Simulation summary

CoCuIn3 [P3m1, #156], Al substitutional on In (next to 3 Co and 3 Cu), 1 in 18 by hybrid DFT (HSE06) => substitution energy -0.6 eV